Simulation summary

Zn4SO3 (space group P-43m) was studied in LDA, where its ΔH_mix relative to ZnS (F-43m) and ZnO (F-43m) equals 77.77 meV/atom.
Within LDA, Zn4S3O (space group P-43m) is found to have a ΔH_mix relative to ZnS (F-43m) and ZnO (F-43m) of 72.93 meV/atom.